Calculated properties

At the PBEsol on HSE06 geometries level, W on Ti's site in rutile TiO2 (P42/mnm) (charge 0, spin 1, about Cs symmetry, nucleus: Ti with 6 O at 1.93 to 2.00 Å, 3.56 Å from the atom with the most spin) (remark: hardly checked against measurements for such a metal; much of the isotropic part may be the PAW potential's error; the orbital term is left out, and may be large) shows an isotropic HFCC of titanium-47 of -4.69 MHz.
According to DD-PBE0 on HSE06 geometries, a complex of an O interstitial and Ti on the Si site (O_i–Ti_Si) in 4H-carborundum (4H polytype, charge +1, spin 1/2, on the quasi-cubic site of Si, about Cs symmetry, nucleus: Ti with 1 O at 1.93 Å and 5 C at 1.97 to 2.83 Å, part of the defect, 2.35 Å from the atom with the most spin) (remark: transition-metal guests' couplings missed their lab check; much of the isotropic part may be the PAW potential's error; the orbital term is left out, and may be large) has an isotropic HFCC of titanium-47 of 11.5 MHz.
At the PBEsol on HSE06 geometries level, a complex of Ti on the Hf site and Ca on the Hf site (Ti_Hf–Ca_Hf) in monoclinic hafnium(IV) oxide (charge -1, spin 1/2, about C1 symmetry, nucleus: Ti with 6 O at 1.84 to 2.16 Å, part of the defect, 2.78 Å from the atom with the most spin) (remark: transition-metal guests' couplings missed their lab check; this charge is never the stable one) shows an isotropic HFCC of titanium-47 of 1.53 MHz and a dipolar hyperfine constant T for ⁴⁷Ti (A∥ = a_iso + 2T) of 0.17 MHz.